Computed values

Compound	Symmetry	Case	Method	Result
SiO2	I-42d	+3% uniaxial strain along [110], other dimensions held	r²SCAN+D3(BJ)	energy difference ΔE with respect to the unstrained lattice 2.280 meV per atom; uniaxial stress (tension positive) 1.676 GPa
In2Ga6Se7S	P3m1	+1% biaxial strain in the (0001) plane, other dimensions held	PET-MAD-S 1.6+D3(BJ) (machine-learned potential)	energy difference ΔE with respect to the unstrained lattice 1.807 meV per atom; ⟨σ∥⟩ (tension positive) 1.122 GPa
Tl2ICl	Amm2	+1% biaxial strain in the (001) plane, other dimensions held	rVV10	energy difference ΔE with respect to the unstrained lattice 1.098 meV per atom; ⟨σ∥⟩ (tension positive) 0.482 GPa
GaAlPAs	R3m	-3% uniaxial strain along [0001], other dimensions held	r²SCAN	energy difference ΔE with respect to the unstrained lattice 10.80 meV per atom; uniaxial stress (tension positive) -5.362 GPa
GaAl₂PAs₂	I4̄m2, #119	+1% strain applied along the [001] axis	vdW-DF3-opt1	energy difference ΔE with respect to the unstrained lattice 0.535 meV per atom; uniaxial stress (tension positive) 0.790 GPa
villiaumite (sodium fluoride)	-	(111) in-plane biaxial strain of +3%, no out-of-plane cell relaxation	LDA	energy difference ΔE with respect to the unstrained lattice 7.689 meV per atom; ⟨σ∥⟩ (tension positive) 3.740 GPa
CsRbK4Te2H2	I4/mmm	-3% uniaxial strain along [110]	PET-MAD-S 1.6 (machine-learned potential)	energy difference ΔE with respect to the unstrained lattice 2.590 meV per atom; uniaxial stress (tension positive) -0.847 GPa
WSnO₄	Pnna, #52	under biaxial strain of +1% in the (001) plane	PBEsol	energy difference ΔE with respect to the unstrained lattice 1.265 meV per atom; ⟨σ∥⟩ (tension positive) 1.441 GPa
NaAgF2	P21/m	+1% uniaxial strain along [100]	LDA	energy difference ΔE with respect to the unstrained lattice 0.324 meV per atom; uniaxial stress (tension positive) 0.818 GPa
LiRhS₂	P3̄m1, #164	+3% shear, axes [0001] and [11̄00]	PET-MAD-S 1.6+D3(BJ) (machine-learned potential)	energy difference ΔE with respect to the unstrained lattice 1.505 meV per atom; shear stress 1.045 GPa
ordered ZnS₀.₂₅Se₀.₇₅	I4̄2m, #121	+2% [001] uniaxial strain, lateral dimensions fixed	r²SCAN	energy difference ΔE with respect to the unstrained lattice 2.543 meV per atom; uniaxial stress (tension positive) 1.843 GPa
HfZrO4	P-4m2	+4.5% shear strain between [001] and [110]	r²SCAN	energy difference ΔE with respect to the unstrained lattice 1.608 meV per atom; shear stress 1.096 GPa